{"compound": "Al3P2As", "space_group": "P3m1", "method": "PET-OMat-S (machine-learned potential)", "lowest zone-centre optic mode frequency (negative when imaginary) [cm-1]": 74.93}
{"compound": "S1 Se1 Zr1", "space_group": "P3m1", "method": "PET-MAD-S 1.6+D3(BJ) (machine-learned potential)", "average volume per atom [A^3/atom]": 24.1}
{"compound": "orthorhombic lithium superoxide(001)", "system": "slab thickness = 3.9 Å", "method": "DFT-PBEsol", "workfunction [eV]": 4.22}
{"compound": "Si2CGe", "space_group": "P3m1", "system": "(11-20) surface, 6.8 Å film", "method": "MS2", "remark": "doubtful: it includes the strain energy of another functional's geometry", "surface formation energy [J/m^2]": 0.44}
{"compound": "Co1 Ru3 Si8", "space_group": "Pm-3m", "method": "DFT (r2SCAN)", "DOS within ~0.4 eV of EF [states/eV per atom]": 0.438}
{"compound": "CaCu5-type LaCu5", "space_group": "P6/mmm", "system": "Cu_i^{0}, 36-atom simulation cell", "method": "PBE+D4", "DOS within ~0.4 eV of EF [states/eV per atom]": 0.546}
{"compound": "Bi2BrI5", "space_group": "Cm", "method": "r²SCAN+D4", "electron band mass [m₀]": 0.42}
{"compound": "CuInO2 (copper indium oxide)", "space_group": "P3m1", "system": "(11-20) facet, slab thickness = 3.4 Å", "method": "DFT-PBEsol", "computed energy gap [eV]": 0.87}
{"compound": "C1 Hf4 N3", "space_group": "Cmmm", "method": "DFT-PBE", "length of lattice vector a [Å]": 6.457, "unit cell dimension b [Å]": 9.127, "cell parameter along the c axis [Å]": 3.228, "calculated density [g/cm³]": 13.41, "average nearest-neighbor distance [Å]": 2.272, "average distance d_avg from Hf to the 6 nearest atoms [Å]": 2.282}
{"compound": "Al1 As1 Ga2 N1 P1", "space_group": "C2221", "method": "PBE0@PBE", "computed energy gap [eV]": 2.07}
{"compound": "Ge3 N8 Si3", "space_group": "R3", "method": "HSE06@PBE", "computed largest energy gap near the Fermi level [eV]": 4.593, "computed E_LUMO − E_HOMO [eV]": 4.593}
{"compound": "Cd5 S1 Se6 Zn2", "space_group": "R3m", "system": "V_Cd^{0} (site 5 of 5), pure-element reservoirs, 42-atom supercell", "method": "r²SCAN+D3(BJ)-ATM", "remark": "doubtful: it includes the strain energy of another functional's geometry", "defect formation enthalpy ΔHf [eV]": 3.79}
{"compound": "Ge5 N8 Si1", "space_group": "Pm", "method": "r²SCANh", "computed largest energy gap near the Fermi level [eV]": 3.836, "computed E_LUMO − E_HOMO [eV]": 3.836}
{"compound": "β-tin Si", "space_group": "I41/amd", "system": "(001) surface, 22.4 Å film", "method": "DFT (r2SCAN)", "workfunction [eV]": 4.43, "expt.": "Si (Fd-3m): work function 4.8 eV (single crystal, (001) face, clean 2x1 reconstructed surface, doping below 1e18 cm-3, photoemission yield spectroscopy)"}
{"compound": "Co3 Cr3 Ir2", "space_group": "P-6m2", "system": "Mo_Co, site fraction 1/9", "method": "DFT (LDA)", "length of lattice vector a [Å]": 5.101, "cell parameter along the c axis [Å]": 4.050, "average bond length at the dopant site (12 nearest neighbors) [Å]": 2.559, "atomic volume change ΔΩ/Ω0 [%]": 2.183}
{"compound": "BiSbTe3", "system": "sheet", "method": "LAK", "ionization energy [eV]": 5.21}
{"compound": "BaSeO3 (barium selenite)", "space_group": "P21/m", "system": "(010) facet, slab thickness = 11.3 Å", "method": "DFT-PBEsol", "average nearest-neighbor distance [Å]": 1.899, "slab thickness d between the centres of the outermost atoms [Å]": 10.82, "minimum interatomic distance [Å]": 1.689}
{"compound": "tetragonal rutile vanadium dioxide(100)", "system": "slab thickness = 11.3 Å", "method": "DFT (r2SCAN)", "remark": "doubtful: it includes the strain energy of another functional's geometry", "surface formation energy [J/m^2]": 0.68}
{"compound": "PdTe2", "space_group": "P-3m1", "system": "(10-10) surface, 14.0 Å film", "method": "r²SCAN+rVV10", "workfunction [eV]": 4.95}
{"compound": "ZnSnO3", "space_group": "R32", "method": "DFT-PBEsol", "computed largest energy gap near the Fermi level [eV]": 0.795, "computed E_LUMO − E_HOMO [eV]": 0.795, "expt.": "ZnSnO3 (phase not stated): band gap 3.5 eV (1e+20 carriers per cm³)"}
{"compound": "Tl2O (thallium(I) oxide)", "space_group": "R-3m", "system": "ultrathin sheet, 4 layers thick", "method": "DFT (LDA)", "computed smallest valence-to-conduction band gap at the same k-point [eV]": 0.738}
{"compound": "1T-nickel ditelluride(10-10)", "system": "slab thickness = 13.3 Å", "method": "DFT-PBEsol", "surface formation energy [J/m^2]": 0.63}
{"compound": "L12 Fe3Pt", "space_group": "Pm-3m", "system": "(111) surface, 6.5 Å film", "method": "DFT-PBE", "surface formation energy [J/m^2]": 1.91}
{"compound": "Ga4AlAs4Sb", "space_group": "Cm", "system": "(010) surface, 4.1 Å film", "method": "DFT-PBEsol", "average nearest-neighbor distance [Å]": 2.420, "slab thickness d between the centres of the outermost atoms [Å]": 3.166, "minimum interatomic distance [Å]": 2.393}
{"compound": "L10 NiPt", "space_group": "P4/mmm", "system": "(110) surface, 7.6 Å film", "method": "DFT-PBEsol", "DOS within ~0.2 eV of EF [states/eV per atom]": 1.637, "DOS spin polarization near EF [%]": -45.29, "highest spin moment of any atom [Bohr magnetons]": 0.725}
{"compound": "YSc4Al2N7", "space_group": "Cm", "system": "neutral Sc vacancy (site 4 of 4), 42-atom cell", "method": "DFT (r2SCAN)", "remark": "doubtful: the moment doesn't fit the electron count, so bands are partly filled on this k-mesh", "net spin magnetization integrated over the cell [Bohr magnetons]": 1.244, "highest spin moment of any atom [Bohr magnetons]": 0.143}
{"compound": "Sc2Se2Te", "space_group": "R3m", "method": "rev-vdW-DF2", "length of lattice vector a [Å]": 3.912, "cell parameter along the c axis [Å]": 28.81, "calculated density [g/cm³]": 4.899, "average nearest-neighbor distance [Å]": 2.740, "average spacing between neighboring layers [Å]": 9.603}
{"compound": "As1 Ga1 In1 P1", "space_group": "R3m", "method": "GLLB-SC", "computed energy gap [eV]": 0.61}
{"compound": "Bi1 S1 Sb1 Te2", "space_group": "R3m", "method": "HSE03", "computed smallest valence-to-conduction band gap at the same k-point [eV]": 0.736}
{"compound": "Al3 Cu2 Ir1", "space_group": "Cmmm", "system": "V_Ir^{0}, 24-atom simulation cell", "method": "WC", "DOS within ~0.4 eV of EF [states/eV per atom]": 0.244}
{"compound": "Cl4 Hf3 N4 Zr1", "space_group": "Cm", "method": "PBE+D3(BJ)", "average volume per atom [A^3/atom]": 16.9}
{"compound": "ZrTi3Mo4Si8", "space_group": "C2", "system": "neutral Ti-on-Mo antisite (next to 6 Si), 32-atom cell, from the pure elements", "method": "DFT-PBEsol", "defect formation enthalpy ΔHf [eV]": -0.43}